CH3 adsorbed on Al/Ni-terminated NiAl(110) precovered with 3.7 (Cp) per nm², 1.64 nm² cell by optB88-vdW//rev-vdW-DF2 (remark: the same calculation in rev-vdW-DF2 missed its lab check on clean surfaces; the clean surface's cell may differ in width) → adsorption energy relative to that on the clean surface (positive = destabilized) -0.15 eV
the gas-phase dissociative electron attachment e⁻ + AlCl2(OPh) → AlCl(OPh) + Cl⁻ by CCSD(T)//ωB97X-D3(BJ) (remark: not checked against measurements) → thermochemical onset at 0 K 1.50 eV
ordered Ga0.75Al0.25P [P-43m, no. 215], fluorine on the phosphorus site, ordered alloy by r2SCAN with HSE06 band edges (remark: a charge may not be stable) → (0/-2) CTL above the VBM 2.10 eV, (0/-2) CTL below the CBM 0.18 eV
Ta substituted at the Ru position in non-crystalline Ru50Ti50, average over sites by RPBE on r2SCAN geometries (remark: the same calculation in r2SCAN missed its lab check; a learned potential made the glass; only 2 sites gave a value; sites were chosen for an easy hop of the host's atom) → activation energy offset from ruthenium self-diffusion by vacancy hopping (migration energy difference minus vacancy binding energy) 0.28 eV
a single Ti adatom at an A step (with a square microfacet) of Co(0001) by transition-state theory on r2SCAN+rVV10 with RPBE's prefactor (remark: this method missed its lab check on barriers) → intralayer hop rate per path on the terrace, 25 °C 2e+10 s⁻¹, intralayer hop rate per path on the terrace, 100 °C 5.4e+10 s⁻¹
Rh(111)/Pca2_1-Hf0.5Zr0.5O2(111)/Rh(111) junction in short circuit, 6 cation planes thick, ordered alloy, fcc Rh strained to fit the film, abrupt single-domain model, polarization counted from cubic fluorite, with 1 O added for each outermost cation at its top interface by PBEsol on r2SCAN+rVV10 geometries (remark: not checked against measurements) → up-minus-down polarization difference in n-type SBH, averaged over both electrodes 0.08 eV, energy difference between polarization states (up minus down) -0.50 J/m²
α-cristobalite SiO2(101) with 4.9 single silanols per nm², band of the Si-O stretch of OH bonded to Hf and Si (one mode per cell) at the reacting site after the step O-HfBr3* + H → O-HfBr2* + HBr (earlier: HfBr4 binds at O-H and loses Br as HBr), 1.6 nm² cell by r2SCAN+rVV10 (remark: such values missed their lab check in r2SCAN+rVV10; the product may have lower forms; less sure, as it couples to atoms that were held) → harmonic normal-mode frequency 813 cm^-1, harmonic wavenumber ν̃ of the deuterated analogue (D instead of H) 798 cm^-1
ordered Hf0.5Zr0.5O2 [P21, no. 4], cadmium on the hafnium site, chemically ordered alloy, elemental reservoirs (Δμi = 0 for all species) by rev-vdW-DF2 with HSE06 band edges (remark: not checked against measurements) → formation energy with the Fermi level at midgap 7.42 eV, lowest-formation-energy charge state at midgap -2 e
GaN(0001), with three Cl for every four top Ga atoms, reaction Ga(CH3)* + Cl* + CH4(g) → Ga(CH3)2* + HCl(g) at a top Ga atom (originally bonded to 3 N and 2 Cl), 1.05 nm² cell by r2SCAN+rVV10 (remark: not checked against measurements; a state may be metastable; the polar slab has an unscreened field) → reaction energy of the ligand's uptake 4.22 eV
α-Al2O3, silicon on the aluminum site complexed with zirconium on the aluminum site, lowest-energy configuration for each charge state by DD-r2SCAN (remark: not checked against measurements) → (0/-2) CTL above the VBM 8.73 eV, pressure coefficient of the (0/-2) transition level relative to the valence band maximum 29 meV/GPa, pressure coefficient of the depth of the (0/-2) charge transition level below the conduction band edge 21 meV/GPa
layered hexagonal (held flat) AlN with Hf on 6.25% of the cation sites and compensating vacancies on 2.08% of the cation sites, clamped to the wurtzite phase's (0001) plane at +2% biaxial strain, one quasi-random Al44Hf3N48 cell by r2SCAN+rVV10 → average volume per cation 19.40 Å3, axial ratio c/a 1.366, (σxx + σyy)/2 with z along the plane normal, tensile positive -16.9 GPa
a Ga vacancy near the interface of HfO2 on GaN(0001), 3.5 Å into the GaN from interface 1, the Ga face, (0001), of GaN against HfO2, at a site bonded to 4 N by hybrid DFT (HSE06) (remark: one site in one model; a metastable level; a broken-symmetry spin state; this method missed its lab check) → position of the vertical 0 → -1 level above the top of the valence band of GaN 1.53 eV, relaxation energy after the vertical transition from charge 0 to -1 0.56 eV, position of the vertical -1 → 0 level above the top of the valence band of GaN 0.31 eV, relaxation energy after the vertical transition from charge -1 to 0 0.66 eV, mass-weighted structural difference between the equilibrium geometries in charge states 0 and -1 2.2 amu^½ Å